Q: What does DFT-r2SCAN give for CaPr2S4 in I-42d, tetragonal (remark: 4f moments left out)?
A: The magnetization M is 0.00 μ_B/atom.

Task: estimate the r2SCAN+rVV10 result for CuTe2Cl in P2_1, monoclinic.
Answer: magnetization M 0.00 μ_B/atom

Q: What does DFT-r2SCAN give for SiO2 in I4_132, cubic?
A: The magnetization M is 0.00 μ_B/atom.

Task: estimate the DFT-r2SCAN result for Pa2CuGa6 in Fm-3m.
Answer: magnetization M 0.21 μ_B/atom

Q: What does DFT-PBE give for RhSb in P63/mmc?
A: The magnetization M is 0.00 μ_B/atom.

Q: What does r2SCAN+rVV10 give for Na3SbSe3 in P2_13, cubic?
A: The magnetization M is 0.00 μ_B/atom.

Task: estimate the DFT-PBE result for PbFCl-type BaHBr.
Answer: magnetization M 0.00 μ_B/atom

Q: What does rev-vdW-DF2 give for PdICl in P2_12_12, orthorhombic?
A: The magnetization M is 0.00 μ_B/atom.